First-principles data

| compound | space group | functional | atomic volume [Å^3/atom] |
|---|---|---|---|
| tetragonal Ti2RuAl | P4/mmm, #123 | DFT-PBEsol | 14.9 |
| AgTiO2 | Cmc21 | r2SCAN+U | 12.6 |
| monoclinic SiC2F8 | C2, #5 | optB86b-vdW | 14.4 |
| Li2Al2CrO5 | C2/m | r2SCAN+U | 8.9 |